Calculated properties

tetragonal Al8 Co3 Ni4 Rh1 (P4/mmm), uniaxially strained by +2.4% along [001]; DFT-PBEsol; density of states within about 0.4 eV of the Fermi level 0.491 states/eV per atom